r²SCAN run on amorphous Ga-Zn oxide (Ga:Zn = 1:5), Zn atom (bonded to 4 O; 3.88 Å from the defect) at interstitial H (charge -1; as H on metal; nearest metals Zn at 1.6 Å, Zn at 1.7 Å, Zn at 2.7 Å, Zn at 2.9 Å and Zn at 3.0 Å) (remark: such values missed their lab check; a learned potential made the glass; usually not the lowest form at this charge; includes a lasting rearrangement of the glass) finished: quadrupole coupling C_Q of ⁶⁷Zn = 29.1 MHz, field-gradient asymmetry η = 0.71
ωB97X-D3(BJ) run on the gas-phase ligand exchange ReF6 + AlH3 → ReHF5 + AlH2F finished: Re-H distance (new bond in the first product) = 1.64 Å, Re-H Mayer bond order (new bond in the first product) = 0.95, Hirshfeld charge on the Re in the first product = 0.83 e, Al-F distance (new bond in the second product) = 1.66 Å, Al-F Mayer bond order (new bond in the second product) = 1.08, Hirshfeld charge on the Al in the second product = 0.61 e
ωB97M-V//ωB97X-D3(BJ) run on gas-phase dissociation Hf(NiPr2)(OMe)3⁺ → Hf(OMe)3⁺ + NiPr2 (remark: not checked against measurements) finished: dissociation energy at 0 K = 3.07 eV
rev-vdW-DF2 run on CH2CCHC(ads) → CHCCHC(ads) + H(ads) on RuAl(110) with mixed Al/Ru termination (remark: this method missed its lab check) finished: activation barrier from the adsorbed reactant = 0.40 eV
HSE06 on r2SCAN+rVV10 geometries run on zinc blende Al0.75Sc0.25N with Zn on 2.08% of the cation sites and Hf on 2.08% of the cation sites, stress-free, one quasi-random Al34Sc12HfZnN48 cell (remark: this method missed its lab check) finished: computed band gap (counting any defect levels) = 3.54 eV
r2SCAN+rVV10 run on γ-InSe in space group R3m with Sn on 2% of its In sites, N(Sn) = 3.4×10²⁰ cm⁻³, bulk layered crystal, periodic array of neutral dopants, site beside 3 Se and 1 In (in its layer's upper half, along z), at the undoped r2SCAN+rVV10 lattice, a competing form, site symmetry 3m (remark: not checked against measurements) finished: energy relative to the preferred form with site symmetry m = 0.03 eV, mean nearest-neighbor distance of Sn = 2.774 Å, shortest nearest-neighbor distance of Sn = 2.696 Å, longest nearest-neighbor distance of Sn = 3.007 Å, displacement of Sn from the lattice site = 0.13 Å, magnetic moment per dopant = 0.81 μB
r²SCAN run on Mo diffusion along the coincidence interface of Rh(111) with Ti-terminated TiN(111), matched at 16:13 surface cells, rotated by 13.9°, TiN strained by -0.4% and -0.4% (remark: this method missed its lab check; an idealized interface; metastable, as the host can rebuild around the defect) finished: energy of the pair of substitutional Mo and a vacancy on Rh sites above the most stable state of Mo there = 1.27 eV
binary-encounter-Bethe (BEB) theory on G0W0 levels//ωB97X-D3(BJ) run on gaseous Ti(NEt2)2, name: bis(diethylamido)titanium (remark: not checked against measurements) finished: peak total electron-impact ionization cross section = 34.8 Å², electron energy at the peak of the ionization cross section = 72 eV
r²SCAN run on 2H-WS2, complex of a vacancy on the W sublattice and Ta replacing W, 2H polytype, at the measured lattice, charge -1, atom: Ta with 6 S at 2.40 to 2.46 Å and 1 W at 3.05 Å, part of the defect finished: Bader charge of Ta (ground state) = 1.80 e
HSE06 ΔSCF on r2SCAN+rVV10 geometries run on adsorbate-free In2O3(111) in the bixbyite structure, surface In atom (bonded to 5 O, and to F of the adsorbate; 0.8 Å below the adsorbate-free surface's top heavy atom; one of 2 alike) beside reacted F2 (split into 2 × F (on In)), surface coverage 0.56 nm⁻² (remark: its lab check passed, but had no case like this; other products may be lower) finished: core-level In 3d5/2 binding-energy shift (relative to the substrate's own line) = -0.07 eV
r²SCAN run on TaSi2 (P6222), K migration by the vacancy mechanism, on Si's site, paired with a vacancy of Si finished: Bader charge of K (at the transition state) = 0.46 e, magnetic moment of K (at the transition state) = 0 μB, relaxation volume (at the transition state) = 14.8 Å³, shortest K-Si distance (at the transition state) = 2.72 Å, shortest K-Ta distance (at the transition state) = 2.73 Å
HSE06-D3(BJ)//r2SCAN+rVV10 run on GaF3 in the amorphous phase, reaction Ga(HCOO)3* → Ga vacancy + Ga(HCOO)3(g) at a top Ga atom (originally bonded to 5 F), 1.39 nm² surface cell (remark: not checked against measurements; one site of one small amorphous model) finished: desorption energy of the etch product = 2.79 eV
RPBE run on single Ti atom adsorbed on the Cu(100) surface at a biaxial tensile strain of 3% (remark: the same calculation in r2SCAN+rVV10 missed its lab check on metal adatoms) finished: adsorption energy from the free atom (negative if bound) = -3.161 eV
DD-r2SCAN run on 2H-AlN, K replacing Al, total magnetization (μB): 0 for q = 0, 1 for q = -1 (remark: the spin is unsure; may be a broken-symmetry spin state; such values missed their lab check) finished: relaxation energy (charge 0, from the geometry of charge -1) = 0.91 eV, Huang Rhys factor (charge 0, from the geometry of charge -1) = 19, effective phonon energy (charge 0, along the 0/-1 configuration coordinate) = 40 meV, relaxation energy (charge -1, from the geometry of charge 0) = 0.92 eV, Huang Rhys factor (charge -1, from the geometry of charge 0) = 19, effective phonon energy (charge -1, along the 0/-1 configuration coordinate) = 43 meV
PBEsol + non-self-consistent spin-orbit coupling on rescaled r2SCAN geometries run on orthorhombic IrSi (#62), free-standing (001) nanofilm (thickness 3.14 nm), [100] transport at 300 K, 40 atomic layers, two Si-terminated surfaces with an as-cut outer Si–Ir interlayer distance of 0.89 Å (remark: not checked against measurements) finished: ballistic conductance per width (Fermi level shifted by -0.2 eV) = 7.71 G₀/nm, ballistic conductance per width (Fermi level shifted by -0.1 eV) = 6.71 G₀/nm, ballistic conductance per width (Fermi level shifted by +0.1 eV) = 5.63 G₀/nm, ballistic conductance per width (Fermi level shifted by +0.2 eV) = 5.54 G₀/nm
PBE0-D3(BJ) on r2SCAN+rVV10 geometries run on a-SiO2 (1 OH per 6 Si, Si36O75H6 supercell), reaction Si-O + HBr → Si-Br + H-O of one molecule with one Si-O bond, single site chosen for a low-energy product: bond length 1.61 Å, Si under attack with 4 O neighbors, departing O with 2 Si neighbors and a bond angle of 141° (remark: barely checked against measurements; the glass is a bond-switching model; probably about 0.2 eV too low, to judge by coupled cluster on molecules) finished: transition-state energy (relative to the free gas and the empty glass) = 1.04 eV, activation barrier (from the molecule's lowest state beside the bond) = 1.21 eV